DFT results

* a parallel bilayer of Bi2Te3 midway between AbCaB CaBcA and AbCaB AbCaB stacking, sites lettered from the bottom, anions in capitals: r2SCAN+rVV10 (remark: not checked against measurements) energy relative to AbCaB CaBcA stacking 40.69 meV per unit cell, interlayer distance between facing atomic planes 3.282 Å
* a parallel bilayer of Bi2Se3 midway between AbCaB CaBcA and AbCaB AbCaB stacking, sites lettered from the bottom, anions in capitals: optB86b-vdW (remark: not checked against measurements; sensitive to the choice of valence shells) energy relative to AbCaB CaBcA stacking 47.22 meV per unit cell, interlayer distance between facing atomic planes 2.936 Å